Computed values

r2SCAN+SOC run on Zr5Mo in #12 finished: computed band gap = 0.0 eV
RS-DDH run on rock-salt MgSe in Fm-3m, -3% uniaxial strain along [111] finished: computed band gap = 2.6 eV; vs experimental value: unstrained MgSe (zinc blende, F-43m): band gap 4.05 eV (300 K)
rev-vdW-DF2 run on CaSc2ZrO6 in R3, at 7.5 GPa finished: computed band gap = 4.5 eV
DD-r2SCANH run on ordered Mo0.75W0.25O3 in #8, at a pressure of 4 GPa finished: computed band gap = 2.8 eV
HSE06 hybrid DFT run on SrAg5Cd in I-4m2 finished: computed band gap = 0.0 eV
r2SCAN+D3(BJ)+SOC run on GeTe2 in P21/c, at 1.5 GPa finished: computed band gap = 0.0 eV; vs experimental value: GeTe2 (phase not stated): optical gap 0.82 eV (film, annealed at 100 °C, partly crystallised, Tauc plot)
DFT-LDA run on Al2PSb in R-3m finished: computed band gap = 0.0 eV
r2SCAN+SOC run on Rh in R-3m finished: computed band gap = 0.0 eV; vs experimental value: Rh (phase not stated): band gap 0 eV (a metal, no gap)